W2Mo5 (No. 139) by r2SCAN+SOC => DOS near E_F (about ±0.4 eV) 0.534 states/eV per atom
BaAu2O2 (No. 141) by mTASK => calculated largest energy gap near the Fermi level 2.773 eV, calculated gap between the highest occupied and lowest unoccupied levels 2.773 eV
Ta2O5 (No. 65), Se_O center (site 3 of 3), Se doping level: 2% by HISS => calculated largest energy gap near the Fermi level 2.858 eV, calculated gap between the highest occupied and lowest unoccupied levels 2.858 eV; vs experiment: Ta2O5 (phase not stated): band gap = 4.0 eV (n-type)
Sc14Hf14Ir19Pd2 (No. 1), well-separated dopants by SevenNet-0 (machine-learned potential) (remark: doubtful: the cells may differ in a second way, such as a distortion that only some of them made, so their differences needn't come from the stated change) => pair interaction energy E_int (negative values indicate attraction) -0.087 eV
Au7In6Sn2 (R3), Ga substituting for In (11-fold site), 1 in 12 by DFT (PBEsol) => substitution energy -0.14 eV
RhNiSi2Ge2 (Cm) by r2SCAN meta-GGA => DOS near E_F (about ±0.4 eV) 0.268 states/eV per atom, mixing enthalpy with respect to R-3m RhNiSi4 and R-3m RhNiGe4 38.56 meV/atom
RhNi3Ge4 (No. 6), neutral V_Rh center, 32 atoms per supercell, pure elements as reference by rev-vdW-DF2 (remark: doubtful: it includes the strain energy of another functional's geometry) => formation energy 1.46 eV
BaCoO3(100) surface (No. 63), d_slab = 5.7 Å by r2SCAN meta-GGA => surface energy per unit area 0.65 J/m2
TiCrAlC(11-20) surface (No. 187), d_slab = 7.3 Å by DFT (PBEsol) => vacuum work function 3.63 eV
Cs2HOCl (P21/m), (010) surface, 9.3 Å film by revTPSS => ionisation energy 4.67 eV
Ir6Al2B(111) surface (No. 225), d_slab = 9.1 Å by r2SCAN+rVV10 => vacuum work function 5.48 eV
La6NbO12(10-11) surface (No. 148), d_slab = 13.2 Å by r2SCAN meta-GGA => average nearest-neighbor distance ⟨d_NN⟩ 2.182 Å, slab thickness d between the centres of the outermost atoms 12.42 Å, minimum interatomic distance 1.968 Å
Co5Pd2Ni (No. 160), Cu_Co center (site 4 of 5), Cu doping level: 5% by DFT (PBEsol) => DOS near E_F (about ±0.4 eV) 1.109 states/eV per atom, spin polarisation of the electronic states near the Fermi level -66.34 %, net spin magnetic moment per cell 37.59 μB, largest single-site spin moment (m_max) 1.803 μB
SrIr2Si2(100) surface (No. 139), d_slab = 12.3 Å by r2SCAN meta-GGA => average nearest-neighbor distance ⟨d_NN⟩ 2.509 Å, slab thickness d between the centres of the outermost atoms 11.17 Å, minimum interatomic distance 2.277 Å
CdHg4Se2S3 (C2) by PET-OMAD-S (machine-learned potential) => Hill-averaged shear modulus G_H 14.20 GPa, Young's modulus (Voigt–Reuss–Hill average) 39.21 GPa, highest Γ-point phonon frequency of the simulation cell 271.1 cm⁻¹, mixing enthalpy with respect to I-4 CdHg4Se5 and I-4 CdHg4S5 4.056 meV/atom, isotropic Poisson ratio (VRH) 0.381, longitudinal wave speed c_L in a polycrystal 3.176 km s⁻¹
Y8C4Bi (No. 12) by HSE06 hybrid DFT => DOS near E_F (about ±0.4 eV) 0.564 states/eV per atom
Zr5Se3S (No. 8) by MACE-MPA-0 (machine-learned potential) => volume 22.0 Å3/atom
RbRuF6 (R-3m) by DFT (PBEsol) => volume 16.7 Å3/atom
high-pressure delta-V2O5 by B3PW91 => calculated largest energy gap near the Fermi level 3.089 eV, calculated gap between the highest occupied and lowest unoccupied levels 3.089 eV; vs experiment: V2O5 (phase not stated): optical gap = 2.2 eV (undoped)
Y2ScGe2 (P4/mbm), (100) surface, 14.5 Å film by HISS (remark: doubtful: it includes the strain energy of another functional's geometry) => surface energy per unit area 1.57 J/m2
AuBi2Sb(10-10) surface (No. 166), d_slab = 5.0 Å by HSE06 hybrid DFT => calculated bandgap 0.00 eV
SrYAu2Zn2 (P-3m1), (11-20) surface, 6.8 Å film by HSEsol => vacuum work function 3.36 eV
ordered GaSe0.5S0.5, Bi_Se center in a sheet, 1/8 substitution by MS0 (remark: doubtful) => vacuum work function 5.65 eV
La3PAs2 (No. 71) by DFT-LDA (remark: doubtful: it includes the strain energy of another functional's geometry) => ΔH_f -1.52 eV per atom
ordered Sc3In0.5Ga0.5 (No. 123), Ta_Sc center (next to 4 In and 8 Sc), 1/24 substitution by optB88-vdW => DOS near E_F (about ±0.4 eV) 1.334 states/eV per atom
Al3P2As (No. 6), neutral Li_i center, 48-site supercell by HSE06 hybrid DFT => calculated largest energy gap near the Fermi level 1.879 eV, calculated gap between the highest occupied and lowest unoccupied levels 0.000 eV
CuZn2P2O8(001) surface (No. 2), d_slab = 6.1 Å by r2SCAN+D3(BJ) => EA 6.09 eV
CsRbLiCdF6 (No. 216) by MS0 => DOS near E_F (about ±0.4 eV) 0.626 states/eV per atom
Na3LiWO5(001) surface (No. 2), d_slab = 14.1 Å by N12-SX => calculated bandgap 4.70 eV
Ta3W, (110) surface slab, thickness of about 9 Å, with substitution of the outermost W by V by HISS => vacuum work function 4.90 eV
Rh2CoSn(100) surface (No. 139), d_slab = 6.0 Å by MS1 (remark: doubtful: it includes the strain energy of another functional's geometry) => surface energy per unit area 1.83 J/m2
TaNi3Al2 (No. 123) by HSE06 hybrid DFT => calculated bandgap 0.00 eV